formula	symmetry	functional	remark	result
CdHg3Se2Te2	Cmm2, no. 35	LDA	doubtful: it includes the strain energy of another functional's geometry	E_form -0.22 eV/atom
intermetallic Cr2MoFe	Fm-3m, no. 225	PBEsol	not the ground state	B_0 247 GPa
Cs2CaTe2 (cesium calcium telluride)	Ibam, no. 72	PBEsol	without LO-TO splitting	highest phonon wavenumber at q = 0 (without LO–TO splitting) 239 1/cm
intermetallic TiZnGa	P-6m2, no. 187	HSE06	-	Debye temperature Θ_D from the average sound velocity 478.3 K
Rb2K2HgP2 (rubidium potassium mercury phosphide)	R-3m, no. 166	PBEsol	-	elastic stiffness c13 9.17 GPa; elastic stiffness c33 41.05 GPa; elastic stiffness c44 5.12 GPa; Poisson's ratio (Hill) 0.301; isotropic aggregate V_P 2.899 km s⁻¹; polycrystalline shear wave velocity 1.547 km s⁻¹
SrLaIr4Ge4 (strontium lanthanum iridium germanide)	Cmmm, no. 65	PBEsol	without LO-TO splitting	highest phonon wavenumber at q = 0 (without LO–TO splitting) 261 1/cm
NbPt	Pmma	LDA	-	average DOS within approximately ±0.2 eV of the Fermi level 0.808 states/eV per atom; Fermi-surface average of v_F 4.277 10⁵ m/s
TaV2C3	P4/nmm	PBEsol	-	B_0 323 GPa